Calculations on the reaction O-AlMe(OiPr)* + H2O2 → O-Al(OMe)(OiPr)* + H2O (oxidant's insertion; following O-H* + AlMe2(OiPr) → O-AlMe(OiPr)* + CH4; the grafted Al is bonded to one O and one OH of the surface) on α-cristobalite SiO2(101) with 4.9 single silanols per nm² (1.63 nm² cell) with r²SCAN+rVV10 (remark: not checked against measurements) yield an activation barrier (from the adsorbed state) of 1.17 eV, a transition-state energy (relative to the separated reactants) of 0.31 eV and a reverse barrier (from an intermediate) of 4.70 eV. Calculations on the reaction SnH3* + H* → SnH2* + H2(g) (elimination from an adsorbed fragment; the group's H leaves with the other site's H) at neighbouring atoms of two dimers in one row (Ge-SnH3 and Ge-H) on otherwise H-passivated Ge(001)-2×1 surface (2.56 nm² cell) with HSE06-D3(BJ)//r²SCAN+rVV10 (remark: not checked against measurements) yield an activation barrier of 1.78 eV and a reverse barrier (from the adsorbed products) of 1.33 eV.